Task: estimate the r²SCAN result for LaY2Ga (space group P4/mmm).
Answer: net magnetization 0.00 μB/atom

Q: What does r2SCAN shifted to the HSE06 gap give for Ac2O2(O2) (space group C2/m)?
A: The refractive index n for 589 nm light polarised at 49° to the c axis is 1.90, the index of refraction for b-polarized light (589 nm) is 1.91 and the refractive index at 589 nm in a direction 41° from the a axis is 1.99.

Q: What does r²SCAN give for MgRh4Ir (space group #12)?
A: The plasma frequency ωp is 4.96 eV, the r.m.s. Fermi speed is 3.16 ×10⁵ m/s, the resistivity–mean free path product (ρλ) is 7.25 ×10⁻¹⁶ Ω m², the minimum unscreened plasma frequency is 3.79 eV, the plasma frequency along the direction where it is highest is 6.50 eV and the resistivity–mean free path product along the best axis is 4.70 ×10⁻¹⁶ Ω m².

Q: What does r²SCAN give for Mg2NiZn (space group #44)?
A: The mean ε2 over 800–2500 nm (interband only, no Drude term) is 25.

Task: estimate the HSE06 result for P4O7Se (space group #2).
Answer: calculated bandgap energy 4.59 eV

Q: What does r²SCAN give for SrIrPdGaSn (space group #129)?
A: The cell volume per atom is 21.0 Å³/atom.

Q: What does r2SCAN+rVV10 give for NiCo5Te12 (space group C2/m)?
A: The worst-axis resistivity scaling figure of merit ρ0 × λ is 89.3 ×10⁻¹⁶ Ω m².

Q: What does r²SCAN give for LaScGe3 (space group P63/mmc)?
A: The magnitude of the Sc quadrupole coupling constant is 1.92 MHz, the highest ν_NQR(Sc) is 0.410 MHz, the Vzz(Ge) is -3.23 ×10²¹ V/m², the electric field gradient asymmetry η at the germanium nucleus is 0.08, the magnitude of the Ge quadrupole coupling constant is 15.3 MHz and the highest ν_NQR(Ge) is 2.55 MHz.

Q: What does r²SCAN give for Ra3MgTaNbO9 (space group #156)?
A: The Ta 5d orbital occupancy per atom is 2.4, the centre of gravity of the occupied Ta 5d states with respect to the top of the valence band is -3.02 eV, the Nb 4d orbital occupancy per atom is 2.6, the centre of gravity of the occupied Nb 4d states with respect to the top of the valence band is -3.12 eV, the O 2p orbital occupancy per atom is 5.1 and the centre of gravity of the occupied O 2p states with respect to the top of the valence band is -1.73 eV.

Q: What does r2SCAN shifted to the HSE06 gap give for Ba2LaAg5O6 (space group C2/m)?
A: The index of refraction for b-polarized light (589 nm) is 2.41, the refractive index at 589 nm in a direction 47° from the a axis is 2.55 and the refractive index n for 589 nm light polarised at 33° to the c axis is 2.81.

Q: What does r²SCAN give for La3Au4Si2 (space group C2/m)?
A: The spectral width of the indefinite-permittivity range is 0.00 eV and the mean ε2 over 800–2500 nm (interband only, no Drude term) is 32.

Task: estimate the r2SCAN+rVV10 shifted to the HSE06 gap result for C10H12CoN2O6S (space group #15).
Answer: n(589 nm) nearly ⊥ ab 1.55, index of refraction for b-polarized light (589 nm) 1.80 and refractive index at 589 nm in a direction 6° from the a axis 1.88